Computed values

Nb3TeCl7 in P3m1, No. 156
functional: rev-vdW-DF2
electron band mass: 1.86 m_e

MgCu2SiS4 in Pmn21, No. 31, (001) in-plane biaxial strain of -0.5%
functional: DFT (r2SCAN)
electron band mass: 0.27 m_e

F (fluorine) in Fmmm, No. 69, under 6 GPa pressure
functional: r2SCAN+rVV10
electron band mass: 1.18 m_e

LiNbO3-type MgTiO3 in R3c, +1% biaxial strain in the (0001) plane
functional: HLE16
remark: doubtful
electron band mass: 2.30 m_e

AlGa2N3 in Cmc21, No. 36, -4.5% strain applied along the [001] axis
functional: DFT (PBEsol)
electron band mass: 0.24 m_e

RbYIn2Br6 in R3, No. 146
functional: vdW-DF-cx
electron band mass: 2.05 m_e

Ca2NiPtO6 in P-3m1, No. 164
functional: hybrid DFT (HSE06)
electron band mass: 1.13 m_e

CH7P7O4 in Pc, No. 7, (100) plane strained biaxially by +2%, remaining dimensions unchanged
functional: r2SCAN+D3(BJ)-ATM
electron band mass: 2.50 m_e

wurtzite aluminium phosphide, (0001) in-plane biaxial strain of -2.25%
functional: DFT (PBEsol)
remark: doubtful
electron band mass: 0.33 m_e

NaBaTiBiO6 in F-43m, No. 216, (001) plane strained biaxially by +1%, remaining dimensions unchanged
functional: BLYP
remark: doubtful
electron band mass: 0.34 m_e

CaFeOSe in P21, No. 4
functional: DFT (PBEsol)
remark: doubtful
electron band mass: 4.60 m_e

NaNbWO6 in P-421m, No. 113, (001) in-plane biaxial strain of +1%
functional: DFT (PBEsol)
remark: doubtful
electron band mass: 0.85 m_e

Rb2CaSe2O8 in R-3m, No. 166, (0001) in-plane biaxial strain of -2.25%
functional: vdW-DF-C09
electron band mass: 0.49 m_e

MgIn2SeSTe2 in Pc, No. 7
functional: DFT (r2SCAN)
electron band mass: 0.21 m_e

As2O3 (diarsenic trioxide) in R3m, No. 160, -1% strain applied along the [1-100] axis
functional: GLLB-SC
electron band mass: 0.46 m_e

Rb2Na2AuBr2Cl in P2/m, No. 10
functional: DFT (r2SCAN)
electron band mass: 0.48 m_e

Si3Ge4 in C2/m, at 4 GPa
functional: SCAN
remark: doubtful
electron band mass: 0.26 m_e

KTiSe2 in C2/c, No. 15, using the RbTiSe2 cell parameters
functional: DFT (PBEsol)
remark: doubtful: the gap is so narrow that the bands may be inverted
electron band mass: 1.65 m_e

MgSc2SnO6 in R3, No. 146
functional: DFT (LDA)
electron band mass: 0.56 m_e

Pb3CdS2Se2 in R-3m
functional: DFT (PBEsol)
electron band mass: 0.21 m_e

CaAg2S2 in P-3m1, No. 164, under 20 GPa pressure
functional: r2SCAN+rVV10
electron band mass: 0.24 m_e

C8H6N2O2Se4 in P-1, +1.6% biaxial strain in the (100) plane, other dimensions held
functional: r2SCAN+D3(BJ)
remark: doubtful
electron band mass: 0.77 m_e

InSe (indium monoselenide) in C2/m, No. 12, (100) in-plane biaxial strain of -1%
functional: HSE06+D3
electron band mass: 0.24 m_e
lab value: unstrained InSe (phase not stated): electron mass = 0.143 m_e

MgZnC in P4222, No. 93
functional: vdW-DF3-opt1
electron band mass: 0.08 m_e

Hf3ZrO8 in P-4m2
functional: GLLB-SC
electron band mass: 1.21 m_e

ZnBe4SeTe4 in Imm2, No. 44
functional: DFT (PBEsol)
electron band mass: 0.34 m_e

In2Al5P3As4 in R3m, No. 160, under 2 GPa pressure
functional: EV93
electron band mass: 0.38 m_e

Sr4Cu4TeSSe4 in P-1, No. 2
functional: DFT (r2SCAN)
electron band mass: 0.27 m_e

Ca4Zr3O10 in I4/mmm, No. 139
functional: DFT (PBEsol)
electron band mass: 0.52 m_e

orthorhombic barium indate, -2% strain applied along the [010] axis
functional: DFT (r2SCAN)
electron band mass: 0.28 m_e

C2H7N3O2 in P-1, No. 2, under 4 GPa pressure
functional: r2SCAN+D4
electron band mass: 2.81 m_e

Na2SiSe3 in Cmc21, -1% biaxial strain in the (001) plane
functional: DFT (r2SCAN)
electron band mass: 0.75 m_e